DFT results

## monoclinic Ir3CoNb2 [C2/m, No. 12]
PBEsol results
ρ_calc: 15.32 g/cm³
⟨d_NN⟩: 2.585 Å
average distance from Co to its 6 nearest neighbors: 2.453 Å
average distance from Ir to its 6 nearest neighbors: 2.526 Å

## triclinic GaAlZn3CdAu2S8 [P1, No. 1]
PBEsol results
ρ_calc: 5.342 g/cm³
⟨d_NN⟩: 2.312 Å
lattice parameter a: 6.383 Å
unit cell dimension b: 6.621 Å
c: 7.766 Å
average nearest-neighbor distance at the 4-coordinate Au site: 2.491 Å

## Cd4ZnSe2Te3 [R3m]
r²SCAN results
ρ_calc: 5.591 g/cm³
⟨d_NN⟩: 2.704 Å
lattice parameter a: 4.450 Å
c: 54.85 Å
average nearest-neighbor distance at the 4-coordinate Cd site: 2.759 Å

## trigonal In3Fe2 [P-3m1, No. 164]
r²SCAN results
ρ_calc: 7.879 g/cm³
⟨d_NN⟩: 2.601 Å
lattice parameter a: 4.536 Å
c: 5.395 Å
mean first-shell distance ⟨R⟩ for the In site: 2.947 Å

## Hf4Si3Ge [Pm]
r²SCAN results
ρ_calc: 10.50 g/cm³
⟨d_NN⟩: 2.598 Å
lattice parameter a: 5.250 Å
unit cell dimension b: 3.801 Å
c: 6.902 Å
angle β between the conventional lattice vectors a and c: 90.07 deg

## orthorhombic PbSnMo [Ima2, No. 46]
r²SCAN results
ρ_calc: 10.73 g/cm³
⟨d_NN⟩: 2.865 Å
lattice parameter a: 5.465 Å
unit cell dimension b: 6.915 Å
c: 6.908 Å
average distance from Sn to its 15 nearest neighbors: 3.338 Å

## monoclinic LuHTeSe [Pm, No. 6]
HSE06+D3 results
ρ_calc: 5.998 g/cm³
⟨d_NN⟩: 2.223 Å
lattice parameter a: 5.784 Å
unit cell dimension b: 4.180 Å
c: 8.763 Å
angle β between the conventional lattice vectors a and c: 91.43 deg

## trigonal Cd2PbSSe2 [P3m1, No. 156]
r²SCAN results
ρ_calc: 7.162 g/cm³
⟨d_NN⟩: 2.838 Å
lattice parameter a: 4.077 Å
c: 10.02 Å
average nearest-neighbor distance at the 6-coordinate Pb site: 3.005 Å

## KLiTlSb [R3m]
r²SCAN results
ρ_calc: 4.764 g/cm³
⟨d_NN⟩: 3.084 Å
lattice parameter a: 4.736 Å
c: 20.03 Å
average nearest-neighbor distance at the 11-coordinate K site: 3.786 Å

## orthorhombic Pb3SnSTe3 [Pmm2, No. 25]
PBEsol results
ρ_calc: 7.622 g/cm³
⟨d_NN⟩: 2.977 Å
lattice parameter a: 4.431 Å
unit cell dimension b: 8.871 Å
c: 6.403 Å
mean first-shell distance ⟨R⟩ for the Pb site: 3.145 Å

## hexagonal Tl2SrP2 [P63/mmc, No. 194]
r²SCAN results
ρ_calc: 6.644 g/cm³
⟨d_NN⟩: 2.786 Å
lattice parameter a: 4.229 Å
c: 18.02 Å
average nearest-neighbor distance at the 4-coordinate Tl site: 2.745 Å

## Ge3SnC4 [P-6m2]
r2SCAN+rVV10 results
ρ_calc: 4.801 g/cm³
⟨d_NN⟩: 1.920 Å
lattice parameter a: 3.325 Å
average nearest-neighbor distance at the 3-coordinate Sn site: 1.920 Å

## Mg2Zn5STe6 [R3m]
PBEsol results
ρ_calc: 4.964 g/cm³
⟨d_NN⟩: 2.592 Å
lattice parameter a: 4.280 Å
average nearest-neighbor distance at the 4-coordinate Mg site: 2.734 Å

## TaAg2In [P2/m]
PBEsol results
ρ_calc: 11.77 g/cm³
⟨d_NN⟩: 2.752 Å
lattice parameter a: 2.847 Å
unit cell dimension b: 4.684 Å
c: 5.439 Å
angle β between the conventional lattice vectors a and c: 95.58 deg

## tetragonal AgIrHf2 [P4/mmm, No. 123]
r²SCAN results
ρ_calc: 14.93 g/cm³
⟨d_NN⟩: 2.878 Å
lattice parameter a: 4.826 Å
c: 3.138 Å
average nearest-neighbor distance at the 8-coordinate Hf site: 2.878 Å

## monoclinic Ca4PSbBr2 [P2/m, No. 10]
r²SCAN results
ρ_calc: 3.314 g/cm³
⟨d_NN⟩: 2.981 Å
lattice parameter a: 7.535 Å
unit cell dimension b: 4.380 Å
c: 7.637 Å
angle β between the conventional lattice vectors a and c: 109.9 deg

## trigonal B3N2As [P3m1, No. 156]
r²SCAN results
ρ_calc: 4.510 g/cm³
⟨d_NN⟩: 1.634 Å
lattice parameter a: 2.849 Å
c: 7.089 Å
average nearest-neighbor distance at the 4-coordinate As site: 1.934 Å

## cubic Pb3HgSe4 [P-43m, No. 215]
r²SCAN results
ρ_calc: 6.339 g/cm³
⟨d_NN⟩: 2.804 Å
lattice parameter a: 6.680 Å
average distance from Hg to its 4 nearest neighbors: 2.711 Å
average distance from Pb to its 4 nearest neighbors: 2.958 Å

## tetragonal ZnHg2Mg2S5 [I-4m2, No. 119]
r²SCAN results
ρ_calc: 4.822 g/cm³
⟨d_NN⟩: 2.442 Å
lattice parameter a: 4.032 Å
c: 28.61 Å
average nearest-neighbor distance at the 4-coordinate Mg site: 2.449 Å

## tetragonal Al4ScSb4P [I-4, No. 82]
PBEsol results
ρ_calc: 3.958 g/cm³
⟨d_NN⟩: 2.546 Å
lattice parameter a: 9.570 Å
c: 6.147 Å
average distance from P to its 4 nearest neighbors: 2.399 Å
average distance from Sb to its 4 nearest neighbors: 2.705 Å

## cubic SnNiPdTi [F-43m, No. 216]
r²SCAN results
ρ_calc: 8.977 g/cm³
⟨d_NN⟩: 2.711 Å
lattice parameter a: 6.261 Å
average nearest-neighbor distance at the 8-coordinate Sn site: 2.711 Å

## hexagonal Al3Au2Sr [P6/mmm, No. 191]
r²SCAN results
ρ_calc: 7.812 g/cm³
⟨d_NN⟩: 2.795 Å
lattice parameter a: 5.673 Å
c: 4.290 Å
average nearest-neighbor distance at the 6-coordinate Au site: 2.699 Å

## tetragonal AgLi3Br4 [I-42m, No. 121]
r²SCAN results
ρ_calc: 3.549 g/cm³
⟨d_NN⟩: 2.550 Å
lattice parameter a: 5.958 Å
c: 11.82 Å
average nearest-neighbor distance at the 4-coordinate Br site: 2.575 Å

## tetragonal CuPd2Ta [I4/mmm, No. 139]
r²SCAN results
ρ_calc: 13.08 g/cm³
⟨d_NN⟩: 2.734 Å
lattice parameter a: 3.866 Å
c: 7.768 Å
average nearest-neighbor distance at the 12-coordinate Ta site: 2.738 Å